DFT results

rev-vdW-DF2//r²SCAN+rVV10 gives an inhibitor layer of tris(dimethylamino)(methyl)silane (bound by SiMe(NMe2)3 + H* → SiC5H15N2* + C2H7N) on amorphous SiO2 with 4.1 OH per nm² (1.45 nm² cell) (remark: r2SCAN+rVV10 missed its lab check on layers' densities and losses; one patch of a glass that a learned potential made; the slab has a lower form) a saturation coverage (until sites run out or further molecules gain over 0.7 eV less than the first) of 1.4 molecules per nm².